Computed values

Within rev-vdW-DF2//r2SCAN+rVV10, the reaction TiBr4 → TiBr3* + Br* on bare Cu(111) slab (0.88 nm² cell) (remark: not checked against measurements) is found to have a reaction energy from the separated reactants to the adsorbed products of -1.34 eV.

The reaction O-[C4H12NSi]* + Hf(OtBu)4 → O-Hf(OtBu)3* + [C4H12NSi]OtBu (Hf(OtBu)4 = tetrakis(tert-butoxo)hafnium) at a full inhibitor layer of bis(dimethylamino)dimethylsilane (bound by SiMe2(NMe2)2 + H* → SiC4H12N* + C2H7N; 1.7 per nm²) on amorphous HfO₂ surface with an OH density of 6.7 nm⁻² (1.19 nm² cell) was studied in r2SCAN+rVV10 (remark: not checked against measurements; one patch of a glass that a learned potential made; the separated products may be too high), where its reaction energy from the separated reactants to the separated products equals -0.42 eV.

Within r2SCAN+rVV10//rev-vdW-DF2, the reaction (CH3)2NNH2* → CH3N(CH2)NH2* + H* on Ir(111) (remark: not checked against measurements) is found to have a Δ_rE for separately adsorbed species of -0.52 eV.

Within rev-vdW-DF2, the H-transfer step from adsorbed Mo(OH)Cl₃ to the Mo(110) surface, Mo(OH)Cl₃* → MoOCl₃* + H* (remark: this method puts whole depositions too far uphill) is found to have a Δ_rE for separately adsorbed species of -0.83 eV.

Within rev-vdW-DF2//r2SCAN+rVV10, the reaction OH* + Hacac → acac* + H2O (Hacac = acetylacetone (enol)) on methylated amorphous SiO₂ with 2.8 × 10¹⁴ Si-CH₃/cm² and 1.4 × 10¹⁴ OH/cm² (SiOCH model) (1.45 nm² cell) (remark: not checked against measurements; one patch of a glass that a learned potential made; the slab may have a lower form) is found to have a reaction energy from the separated reactants to the adsorbed products of 0.27 eV, a reaction energy from the separated reactants to the separated products of 0.36 eV and an energy of desorption of the volatile product of 0.08 eV.

the reaction CH2NH* → CHNH* + H* on Hf/N-terminated HfN(100) was studied in r2SCAN+rVV10//rev-vdW-DF2 (remark: not checked against measurements; the program warned about an electronic state), where its Δ_rE for separately adsorbed species equals 0.15 eV.

the reaction Al(MeCp)(CH3)* → Al(CH3)* + (MeCp)* on Al/Sc-terminated Al3Sc(111) was studied in optB88-vdW//rev-vdW-DF2 (remark: this method puts whole depositions too far uphill), where its Δ_rE for separately adsorbed species equals -0.81 eV.

Within r2SCAN+rVV10//rev-vdW-DF2, the reaction iPr-dad* → 2 CH3CH(CH3)NCH* on Ni(111) (iPr-dad: 1,4-diisopropyl-1,4-diazabutadiene) (remark: not checked against measurements) is found to have a Δ_rE for separately adsorbed species of 0.08 eV.

the surface reaction HCO* → CH* + O* on the Ni-terminated δ-Ni₂Si(100) surface (axes b < a < c) was studied in r2SCAN+rVV10//rev-vdW-DF2 (remark: not checked against measurements), where its Δ_rE for separately adsorbed species equals -0.25 eV.

Within RPBE//rev-vdW-DF2, the reaction hfac* → CHC(CF3)O* + CF3CO* on Rh(211) (hfac: hexafluoroacetylacetonate) (remark: not checked against measurements) is found to have a Δ_rE for separately adsorbed species of -0.32 eV.

Within RPBE//r2SCAN+rVV10, the etch step CCl4(g) → CCl3 (on 1 Ru) + Cl (on 1 Ru), where the CCl3 is held only through its Cl, with no bond from its C to the surface (CCl4 breaking its C-Cl bond) on pristine RuAl(110) surface (1.00 nm² cell) (remark: not checked against measurements; a far lower form of the product probably exists; its electronic state is in doubt; r2SCAN+rVV10's magnetism here may be an artefact; the product is barely a minimum) is found to have an E(product) − E(separated reactants) of -0.08 eV.

Within r2SCAN+rVV10//rev-vdW-DF2, the reaction CH₃NH₂(a) → CH₂NH₂(a) + H(a) on IrSi(011), Si termination, b < a < c axis convention (remark: not checked against measurements) is found to have a Δ_rE for separately adsorbed species of 0.26 eV.

the reaction SiF3N(CH3)2* → SiF2N(CH3)2* + F* on Si-terminated C49-TiSi2(021) (axes a < c < b) was studied in optB88-vdW//rev-vdW-DF2 (remark: not checked against measurements), where its Δ_rE for separately adsorbed species equals -0.26 eV.

The reaction O-H* + O-AlCl2* → (O)2AlCl* + HCl (later ligand exchange; following O-H* + AlCl3 → O-AlCl2* + HCl; the grafted Al is bonded to one O and one OH of the surface) on Si(100)-(2×1) with OH-Si-Si-H dimers, all oriented the same way along the row (1.18 nm² cell) was studied in RPBE//r2SCAN+rVV10 (remark: not checked against measurements), where its reaction energy including product desorption equals 1.07 eV, its reaction energy with products still adsorbed equals 0.89 eV and its energy required to desorb the gaseous product equals 0.18 eV.

Within RPBE//r2SCAN+rVV10, the reaction I* + H* → HI(g) (recombinative desorption) at neighbouring atoms of two dimers in one row (Ge-I and Ge-H) on otherwise bare Si(001)-(2×1) (2.36 nm² cell) (remark: not checked against measurements; a state with two lone dangling bonds may have a lower, spin-polarized form) is found to have a reaction energy including product desorption of 1.28 eV.

The reaction H(g) + H* → H2(g) (abstraction by a radical) at a surface P atom on H-covered, 2×2-reconstructed In₀.₅Ga₀.₅P(001) surface (one H on each dimer, 1.28 nm² cell) was studied in rev-vdW-DF2//r2SCAN+rVV10 (remark: not checked against measurements; one random arrangement of the alloy), where its reaction energy from separated reactants to separated products equals -1.49 eV.